DFT results

Task: estimate the PBEsol on HSE06 geometries result for substitutional Bi neighboring substitutional C in diamond cubic silicon in Fd-3m, no. 227 (charge 0, spin 1/2, about C3v symmetry, nucleus: Si with 4 Si at 2.35 to 2.36 Å, 8.14 Å from the atom with the most spin, mean of 3 alike) (remark: the isotropic part lacks core polarization).
Answer: ²⁹Si isotropic hf coupling (A_xx + A_yy + A_zz)/3 -17.7 MHz and axial component b of the ²⁹Si hyperfine tensor (A∥ = a + 2b) -1.05 MHz

Task: estimate the PBEsol on HSE06 geometries result for Be on Si's site next to interstitial O in 4H-SiC in P63mc (4H polytype, charge -1, spin 1/2, on the quasi-cubic site of Si, about Cs symmetry, nucleus: Si with 1 O at 1.67 Å and 3 C at 1.83 to 1.87 Å, 2.49 Å from the atom with the most spin) (remark: the isotropic part lacks core polarization).
Answer: ²⁹Si isotropic hf coupling (A_xx + A_yy + A_zz)/3 -52.8 MHz and axial component b of the ²⁹Si hyperfine tensor (A∥ = a + 2b) -2.11 MHz